First-principles data

Task: estimate the GGA-PBEsol result for antifluorite beryllium carbide (P = 5 GPa) (remark: without LO-TO splitting).
Answer: highest zone-center phonon 732 cm⁻¹

Experimentally, unstrained BAs (zincblende, F-43m) has a density of 5.22 g/cm³ (300 K).
Task: estimate the GGA-PBEsol result for cubic boron arsenide (No. 216) (+2.4% [001] uniaxial strain).
Answer: density 5.175 g/cm³, mean distance to the nearest neighbour 2.075 Å, shortest distance from As to its first shell of neighbours 2.075 Å, longest distance from As to its first shell of neighbours 2.075 Å and mean transverse strain -0.453 %